According to r²SCAN on HSE06 geometries, the Be-As pair (BeGa–AsN) in GaN (charge 0, spin 1/2, about Cs symmetry, nucleus: Ga with 3 N at 1.92 to 1.93 Å and 1 As at 2.30 Å, 2.3 Å from the atom with the most spin) has a quadrupole coupling eQVzz/h of ⁶⁹Ga of 13.1 MHz and a net spin on the atom (in its Voronoi cell) of 0.013 electrons.